DFT results

At the r²SCAN+rVV10 level, HF on the (111) face of fluorinated bixbyite In₂O₃ with 10.1 F/nm² (coverage 0.56 × 10¹⁴ cm⁻², molecular state) (remark: one of several forms of this termination) shows a net Bader charge on the adsorbate of -0.01 e and a vacuum level shift on adsorption of -0.12 eV.
At the DD-PBE0 level, substitutional Cl at the O site in low-density amorphous InGaZnO₄ (ρ = 5.53 g/cm³) (O site with Ga, Zn and In neighbors at 1.86, 1.96 and 2.11 Å in the pristine host, Fermi level at the CBM, relative to ½Cl₂ and ½O₂) (remark: a learned potential made the glass; not checked against measurements; one site in one model) shows a formation energy (charge +1) of 1.76 eV and a formation energy (charge -1) of 1.43 eV.
At the r²SCAN+rVV10 level, the reaction H(g) + Cl* → HCl(g) (abstraction by a radical) at a surface Si atom on Si(110):Cl (lateral cell area of 1.25 nm²) (remark: includes the strain of a crowded layer) shows a zero-point correction to the activation barrier (from the adsorbed state) of -0.01 eV, a zero-point correction to the transition-state energy (relative to the separated reactants) of 0.02 eV, a zero-point correction to the adsorption energy before reaction of 0.03 eV and a zero-point correction to the reaction energy (from the separated reactants to the separated products) of 0.13 eV.
According to r²SCAN, C15 SrPt₂ (structure optimized with r2SCAN) has a ballistic conductance per area (across the (001) plane) of 0.589 ×10¹⁵ S/m², a ballistic conductance per area (across the (110) plane) of 0.602 ×10¹⁵ S/m² and a ballistic conductance per area (across the (111) plane) of 0.576 ×10¹⁵ S/m².
According to transition-state theory on r²SCAN+rVV10, phenol adsorbed on a-SiO₂ with a surface OH coverage of 4.1 per nm² (slab cell with a surface area of 1.45 nm²) (remark: not checked against measurements; one patch of a glass that a learned potential made; the reference surface relaxed to a lower form; the slab has a lower form) has a Arrhenius activation energy of molecular desorption (250 °C) of 1.04 eV, a log10 of the prefactor of molecular desorption in s⁻¹ (250 °C) of 18.1, a log10 of the rate constant of molecular desorption in s⁻¹ (150 °C) of 5.8, a log10 of the rate constant of molecular desorption in s⁻¹ (250 °C) of 8.2, a log10 of the rate constant of molecular desorption in s⁻¹ (350 °C) of 9.8 and a log10 of the rate constant of molecular desorption in s⁻¹ (450 °C) of 10.9.
At the PBEsol on r²SCAN geometries level, Ru on Ta's site in amorphous Ir45Ta55 (mean over sites) (remark: not checked against measurements; a learned potential made the glass; only 2 sites gave a value) shows a substitution energy (against bulk Ru and bulk Ta) of -0.19 eV.
According to HISS + one-dimensional multiphonon theory with HSE06 coupling, B on Ga's site in wurtzite GaN in P63mc (net spin 1 μB at charge +1 and 0 μB at charge 0) (remark: from an extrapolated curve; other routes probably dominate; such values missed their lab check badly, and real capture can be far faster) has a direct multiphonon capture cross-section at 300 K (hole capture at charge 0) of 5e-23 cm².
According to ωB97M-V//PBE0-D3(BJ), the gas-phase reaction P(NMe2)3 → PH(NMe2)2 + MeN=CH2 (remark: not checked against measurements) has an activation enthalpy at 298 K (one step) of 273.1 kJ/mol, a Gibbs energy of activation at 298 K and 1 bar (one step) of 272 kJ/mol, a Gibbs energy of activation at 500 K and 1 bar (one step) of 270 kJ/mol and a Gibbs energy of activation at 700 K and 1 bar (one step) of 269 kJ/mol.